Formula & Space group & Method & Remark & Alloy formation enthalpy from the Cm parent compounds MgCdZn$_{2}$S$_{4}$ and MgCdZn$_{2}$Te$_{4}$ [meV atom⁻¹] \\
\hline
MgCdZn$_{2}$TeS$_{3}$ & #8 & PBEsol+D3(BJ) & doubtful: it includes the strain energy of another functional's geometry & 29.66 \\